Computed values

B2 Si1 Ti1 W4 (space group I4/mcm, tetragonal) | r2SCAN meta-GGA | shear modulus μ: 189 GPa | Young's modulus: 470 GPa
PaMn3Ni2 (space group Amm2) | r2SCAN meta-GGA | shear modulus μ: 54 GPa | Young's modulus: 141 GPa
As1 Be6 P3 (space group I4_1md, tetragonal) | r2SCAN meta-GGA | shear modulus μ: 73 GPa | Young's modulus: 174 GPa
Co2 Pd3 Zn4 (space group P4/nmm, tetragonal) | r2SCAN meta-GGA | shear modulus μ: 58 GPa | Young's modulus: 155 GPa
perovskite MgGeO3 (space group Pnma) | r2SCAN meta-GGA | shear modulus μ: 128 GPa | Young's modulus: 321 GPa
Co2 Pd1 Y2 (space group I4/mmm, tetragonal) | GGA-PBEsol | shear modulus μ: 25 GPa | Young's modulus: 68 GPa
Fe1 Sn4 Ta1 (space group P4/nbm, tetragonal) | r2SCAN meta-GGA | shear modulus μ: 33 GPa | Young's modulus: 87 GPa
Fe1 Pt1 Re2 (space group P-6m2, hexagonal) | r2SCAN meta-GGA | shear modulus μ: 119 GPa | Young's modulus: 313 GPa
Mn1 O3 Po1 (space group Pbca, orthorhombic) | r2SCAN+U | shear modulus μ: 22 GPa | Young's modulus: 61 GPa
O7 Si2 V2 (space group P-1, triclinic) | r2SCAN+U | shear modulus μ: 80 GPa | Young's modulus: 209 GPa
Pt1 Sc1 Si1 (space group Pnma, orthorhombic) | r2SCAN meta-GGA | shear modulus μ: 68 GPa | Young's modulus: 178 GPa
Al2 O5 Zr1 (space group C2/c, monoclinic) | r2SCAN meta-GGA | shear modulus μ: 115 GPa | Young's modulus: 293 GPa
Ir2 Mg1 Zn5 (space group Amm2, orthorhombic) | r2SCAN meta-GGA | shear modulus μ: 46 GPa | Young's modulus: 125 GPa
Al2 Co3 Cu1 Ti2 (space group Pn-3m, cubic) | r2SCAN meta-GGA | shear modulus μ: 99 GPa | Young's modulus: 245 GPa
HfTa2N4H2 (space group R-3m) | GGA-PBEsol | shear modulus μ: 84.3 GPa | Young's modulus: 199 GPa
Mo3 N6 V2 (space group P6_3/mcm, hexagonal) | r2SCAN meta-GGA | shear modulus μ: 182 GPa | Young's modulus: 447 GPa
Cd1 Fe4 O12 V2 (space group Cmce, orthorhombic) | r2SCAN+U | shear modulus μ: 40 GPa | Young's modulus: 109 GPa
Co6 Ni1 Si3 Ti2 (space group P-3m1, trigonal) | r2SCAN meta-GGA | shear modulus μ: 102 GPa | Young's modulus: 263 GPa
CoRuS4 (space group P21/c) | r2SCAN meta-GGA | shear modulus μ: 99 GPa | Young's modulus: 241 GPa
Er1 Ga1 Mn1 (space group Pnma, orthorhombic) | r2SCAN meta-GGA | shear modulus μ: 52 GPa | Young's modulus: 126 GPa
O18 Pb5 Sn1 Ti6 (space group P4mm, tetragonal) | r2SCAN+rVV10 | shear modulus μ: 47.1 GPa | Young's modulus: 119 GPa
Ba1 Mg2 P2 (space group P-3m1, trigonal) | r2SCAN meta-GGA | shear modulus μ: 41 GPa | Young's modulus: 98 GPa
Al3 Ge1 Pd4 (space group R3, rhombohedral) | r2SCAN meta-GGA | shear modulus μ: 70 GPa | Young's modulus: 183 GPa
Cu3AsS4 (space group I-42m) | r2SCAN+rVV10 | shear modulus μ: 35 GPa | Young's modulus: 93 GPa; vs expt.: Cu3AsS4 (phase not stated): shear modulus = 47.5 GPa (298 K, ultrasound), Young's modulus = 132 GPa (298 K)